Calculated properties

According to r2SCAN+U, monoclinic U₂(PO₄)₃ (space group Cc) has an electron density of states mass of 10 m_e, an effective density of conduction states at 300 K of 7.9e+20 per cm³, a distance to the next conduction band of its spin of 0.00 eV, a distance to the conduction bottom of the other spin of 0.26 eV, a hole mass of 21 m_e and a hole density of states mass of 7.0 m_e.